Q: What does r²SCAN ΔSCF on r²SCAN+rVV10 geometries give for a surface Mo atom (bonded to O, H and 10 Mo, and to F of the adsorbate; 1.2 Å below the adsorbate-free surface's top heavy atom) beside reacted HF (split into F (on Mo) and H (on Mo)) on Mo(110), with half a layer of O in threefold hollows (2×1) (coverage 0.89 per nm²) (remark: its lab check passed, but had no case like this; other products may be lower)?
A: The Mo 3d5/2 core-level binding energy (CLBE, Fermi-level reference, aligned to one measured peak) is 228.10 eV, the Mo 3d5/2 relative binding energy (substrate line set to zero) is 0.20 eV, the Mo 3d5/2 BE shift from the substrate line (initial-state part only) is 0.37 eV and the final-state component of the Mo 3d5/2 CLS (referenced to the substrate line) is -0.17 eV.